compound & functional & remark & result \\
\hline
a-Ti$_{0.56}$Nb$_{0.36}$Ge$_{0.08}$O$_{2.18}$ & r2SCAN with HSE06's shift & a learned potential made the glass & calculated optical gap E$_{opt}$ from Tauc extrapolation 4.04 eV; n(633 nm) 2.315 \\
a-Te$_{0.418}$As$_{0.31}$Ge$_{0.18}$Se$_{0.092}$ & a learned potential & - & ρ 5.020 g cm⁻³; atomic number density ρ$_{0}$ 31.19 atoms/nm³; average coordination number 2.729 \\
a-Zr$_{0.59}$Hf$_{0.34}$Ba$_{0.07}$O$_{1.93}$ & r2SCAN+rVV10 & a learned potential made the glass & ρ 6.733 g cm⁻³; Young's modulus 127 GPa; average cation coordination number 6.53; average distance between bonded atoms 2.190 Å; formation energy E$_{f}$ -3.66 eV atom⁻¹ \\
a-AlYO$_{x}$ (Al:Y = 88:12) & r2SCAN with HSE06's shift & a learned potential made the glass & calculated optical gap E$_{opt}$ from Tauc extrapolation 5.79 eV; n(633 nm) 1.703 \\
amorphous La65Ti27Hf8 oxide & r2SCAN+rVV10 & a learned potential made the glass & ρ 5.976 g cm⁻³; Young's modulus 86.1 GPa; average cation coordination number 6.42; average distance between bonded atoms 2.339 Å; formation energy E$_{f}$ -3.67 eV atom⁻¹ \\
amorphous hafnium zirconium oxynitride (Hf$_{0.86}$Zr$_{0.14}$O$_{1.405}$N$_{0.396}$) & r2SCAN+rVV10 & a learned potential made the glass & ρ 9.252 g cm⁻³; Young's modulus 165 GPa; average cation coordination number 6.22; average distance between bonded atoms 2.126 Å; formation energy E$_{f}$ -3.25 eV atom⁻¹ \\
amorphous Ge23Se42Te35 & r2SCAN with HSE06's shift & a learned potential made the glass; this method failed a lab check: Tauc gap, between like materials & calculated optical gap E$_{opt}$ from Tauc extrapolation 1.05 eV \\
a-Se$_{0.69}$As$_{0.31}$ & r2SCAN+rVV10 & a learned potential made the glass & ρ 4.392 g cm⁻³; Young's modulus 14.9 GPa; average coordination number 2.32; average distance between bonded atoms 2.414 Å; formation energy E$_{f}$ -0.00563 eV atom⁻¹ \\
amorphous silicon boron zirconium oxynitride (Si$_{0.58}$B$_{0.28}$Zr$_{0.14}$O$_{1.671}$N$_{0.126}$) & DFT-r2SCAN & a learned potential made the glass & static dielectric constant 5.44 \\
non-crystalline Si$_{0.45}$Al$_{0.37}$B$_{0.18}$O$_x$N$_y$ (N/(N+O) = 0.21) & r2SCAN with HSE06's shift & a learned potential made the glass & calculated optical gap E$_{opt}$ from Tauc extrapolation 5.57 eV; n(633 nm) 1.647 \\
a-Al$_{0.36}$Hf$_{0.36}$Ti$_{0.28}$O$_{1.82}$ & DFT-r2SCAN & a learned potential made the glass & static dielectric constant 18.1 \\
amorphous aluminum strontium hafnium zirconium oxynitride (Al$_{0.33}$Sr$_{0.3}$Hf$_{0.28}$Zr$_{0.09}$O$_{1.079}$N$_{0.304}$) & r2SCAN with HSE06's shift & a learned potential made the glass & calculated optical gap E$_{opt}$ from Tauc extrapolation 4.01 eV; n(633 nm) 1.972 \\
a-InZnSnO$_{x}$ (In:Zn:Sn = 70:18:12) & r2SCAN+rVV10 & a learned potential made the glass & ρ 6.727 g cm⁻³; Young's modulus 109 GPa; average cation coordination number 5.47; average distance between bonded atoms 2.127 Å; formation energy E$_{f}$ -1.75 eV atom⁻¹ \\
amorphous Si92Zn8 oxide & r2SCAN+rVV10 & a learned potential made the glass & ρ 2.348 g cm⁻³; Young's modulus 63.1 GPa; average cation coordination number 3.92; average distance between bonded atoms 1.634 Å; formation energy E$_{f}$ -2.89 eV atom⁻¹ \\
a-Zr$_{0.56}$Ba$_{0.44}$O$_{1.56}$ & r2SCAN+rVV10 & a learned potential made the glass & ρ 5.277 g cm⁻³; Young's modulus 75.0 GPa; average cation coordination number 6.42; average distance between bonded atoms 2.433 Å; formation energy E$_{f}$ -3.47 eV atom⁻¹ \\
a-SiBH (atomic ratio Si:B:H = 30:43:27, 1.561 g/cc) & r2SCAN+rVV10 & a learned potential made the glass & Young's modulus 54.7 GPa; average coordination number 5.16; average distance between bonded atoms 1.977 Å; formation energy E$_{f}$ 0.124 eV atom⁻¹; P -1.6 GPa \\
amorphous Mo$_{0.65}$B$_{0.35}$ alloy & DFT-r2SCAN & a learned potential made the glass & ρ 8.828 g cm⁻³; average coordination number 11.7; average distance between bonded atoms 2.617 Å; formation energy E$_{f}$ -0.0622 eV atom⁻¹ \\
a-Ta$_{0.35}$Hf$_{0.3}$Si$_{0.29}$Nb$_{0.06}$O$_{2.21}$ & r2SCAN+rVV10 & a learned potential made the glass & ρ 6.021 g cm⁻³; Young's modulus 78.6 GPa; average cation coordination number 5.14; average distance between bonded atoms 1.917 Å; formation energy E$_{f}$ -3.15 eV atom⁻¹ \\
amorphous In79W13Si8 oxide & r2SCAN+rVV10 & a learned potential made the glass & ρ 6.554 g cm⁻³; Young's modulus 91.5 GPa; average cation coordination number 5.42; average distance between bonded atoms 2.087 Å; formation energy E$_{f}$ -1.97 eV atom⁻¹ \\
a-Al$_{0.76}$Lu$_{0.16}$Zr$_{0.08}$O$_{x}$ & r2SCAN with HSE06's shift & a learned potential made the glass & calculated optical gap E$_{opt}$ from Tauc extrapolation 5.56 eV; n(633 nm) 1.774 \\
a-Ge$_{0.33}$Te$_{0.31}$As$_{0.3}$Sb$_{0.06}$ & r2SCAN with HSE06's shift & a learned potential made the glass; this method failed a lab check: Tauc gap, between like materials & calculated optical gap E$_{opt}$ from Tauc extrapolation 0.342 eV \\
a-Ti$_{0.4}$Hf$_{0.35}$Al$_{0.25}$O$_{1.88}$ & r2SCAN with HSE06's shift & a learned potential made the glass & calculated optical gap E$_{opt}$ from Tauc extrapolation 4.27 eV; n(633 nm) 2.115 \\
a-BCNH (atomic ratio B:C:N:H = 41:25:25:9, 2.313 g/cc) & r2SCAN+rVV10 & a learned potential made the glass & Young's modulus 234 GPa; average coordination number 3.35; average distance between bonded atoms 1.515 Å; formation energy E$_{f}$ -0.284 eV atom⁻¹; P 3.6 GPa \\
a-Hf$_{0.71}$Ti$_{0.29}$O$_{x}$ & r2SCAN with HSE06's shift & a learned potential made the glass & calculated optical gap E$_{opt}$ from Tauc extrapolation 4.30 eV; n(633 nm) 2.182 \\